DFT results

rhombohedral AcAgO2 (space group R-3m, No. 166)
functional: r2SCAN+rVV10
density: 7.26 g/cm^3
formation energy ΔEcp relative to the most competing phases: 91 meV atom⁻¹
cohesion energy: 5.50 eV per atom

monoclinic RbTlWO4 (space group C2/c, No. 15)
functional: DFT (r2SCAN)
mean atomic volume: 18.9 Å³/atom

tetragonal lead tungsten oxide
functional: a calculation of effective masses (r2SCAN on HSE06's structure, without spin-orbit coupling)
⟨mh*⟩ (r²SCAN): 1.73 m₀
DOS effective mass of electrons mde: 4.24 m₀
electron effective mass in the lightest direction: 0.77 m₀
maximum directional electron effective mass: 13.37 m₀
energy separation to the next conduction band at the CBM: 0.57 eV
density of states effective mass of holes mdh: 5.07 m₀

rhombohedral cesium tribromogermanate (space group R3m, No. 160)
functional: r2SCAN+rVV10
density: 4.24 g/cm^3
formation energy ΔEcp relative to the most competing phases: -28 meV atom⁻¹
cohesion energy: 3.10 eV per atom